Calculations on an In_Au center in SnAu2Mg (P4/mmm) (on 1 of 16 sublattice sites) with r2SCAN yield a lattice constant a of 3.649 Å, a lattice constant c of 5.955 Å, a mean distance from the doped site to its 14 nearest neighbours of 3.220 Å and a change in volume per atom of 1.840 %.
With r2SCAN, we obtain for ordered Ge1.5Si2.5C3 (P1) a lattice constant a of 3.198 Å, a lattice constant b of 5.634 Å and a lattice constant c of 10.06 Å.